* Ba2SnTe3 (C2/c), (001) surface, 13.6 Å film: WC E_vac − E_CBM 2.05 eV
* Nb4SnC2S (P-6m2), (11-20) surface, 8.1 Å film: HISS WF 3.91 eV
* NdH2O2Cl (P21/m), neutral missing oxygen atom (V_O) (site 1 of 2), 24-site supercell, all Δμ = 0 relative to the elemental phases: MACE-MPA-0 (machine-learned potential) defect formation enthalpy ΔH_f 4.37 eV
* In3GaAs4 (P3m1), germanium substituting for gallium (Ge_Ga), 1 in every 4 substituted: r2SCAN+rVV10 (remark: doubtful: the moment doesn't fit the electron count, so bands are partly filled on this k-mesh) total magnetic moment per cell 0.667 Bohr magnetons, maximum spin magnetic moment on a single atom 0.113 Bohr magnetons
* Cu2InAlO4 (C2/m), neutral Cu vacancy (site 1 of 3), 32-atom cell, from the pure elements: r2SCAN+rVV10 (remark: doubtful: it includes the strain energy of another functional's geometry) defect formation enthalpy ΔH_f 1.33 eV
* CsPS3 (Immm), arsenic substituting for sulfur (As_S) (5-fold site), 1 in every 18 substituted: GGA-PBEsol calculated energy gap between occupied and unoccupied states 0.240 eV
* Mo4S5Se2Te (Pm), 2D sheet, 1-layer slab: LDA (remark: doubtful) hole eff. mass (directional harmonic avg.) 0.642 m_0
* Ga4TeSeS2 (Pm), 2D sheet, 3-layer slab: HSE06+D3 (remark: doubtful) ionization energy 5.37 eV